Q: What does HSE06+D3 give for trigonal Al6TeSe2S3 [P3m1]?
A: The mean atomic volume is 24.6 A^3/atom.

Q: What does r²SCAN give for hexagonal Sr2Ag2PSb [P-6m2] (under biaxial strain of +4.5% in the (10-10) plane)?
A: The mean atomic volume is 27.8 A^3/atom.